Simulation summary

1. CaCoGe2 (Cmcm): DFT-PBEsol mass density 5.69 g cm⁻³, Fermi-level density of states 0.58 per eV per atom
2. CsGaS3 (Cc): DFT (r2SCAN) mass density 3.26 g cm⁻³, signed distance to the hull of all other phases (positive above) 10 meV per atom, cohesive energy per atom 3.48 eV atom⁻¹
3. Nb3Ba4LiO12 (R3m): DFT (r2SCAN) mass density 6.02 g cm⁻³, signed distance to the hull of all other phases (positive above) 35 meV per atom, cohesive energy per atom 6.27 eV atom⁻¹
4. Sb2SiO5 (C2/c): r2SCAN+rVV10 mass density 5.33 g cm⁻³, signed distance to the hull of all other phases (positive above) 27 meV per atom, cohesive energy per atom 5.11 eV atom⁻¹